Computed values

formula & symmetry & system & functional & remark & change in the relaxed work of separation per In atom (its segregation energy from the crystal to the new surface, negative if it embrittles) [eV] & relative change in the relaxed work of separation (from the pure crystal's) [%] \\
\hline
copper & Fm$\bar{3}$m & cleavage fracture on a (111) plane decorated with In_Cu substitutional defects, Γ_In = 9.04 nm⁻² (1 per 2 primitive 2D cells), cell charge q = 0, cleaved between atomic planes spaced by 2.06 Å & DFT-r2SCAN & this method missed its lab check & -1.24 & -57.0 \\